DFT results

Compound & Case & Theory & Remark & Shortest N_ads–Ru_surf bond distance [Å] \\
\hline
NH adsorbed on Ru(0001), with a full layer of H in fcc hollows & coverage 0.99 per nm², intact & rev-vdW-DF2 & at best metastable, as a reacted form is lower in r2SCAN+rVV10; a bond of the surface opens & 2.00 \\